Calculated properties

formula	symmetry	case	method	electron-phonon mass enhancement parameter λ
Li2RuSi3	#194	spin-orbit: if heavy	linear response in r2SCAN	1.33